First-principles data

According to B3LYP-D4/C-PCM with 12 explicit outer waters, [Zr(H3SiO4)2(OH)3(H2O)]− in water (octahedral, singlet, ligand bound by 2 O, protonated at O ×6; ligand, in any protonation state: silicate) has a mean bond length from Zr to the ligand's O of 2.091 Å, a mean bond length from Zr to hydroxide of 2.085 Å, a mean bond length from Zr to water of 2.363 Å, a number of hydrogen bonds donated to the outer waters of 7 and a number of hydrogen bonds accepted from the outer waters of 9.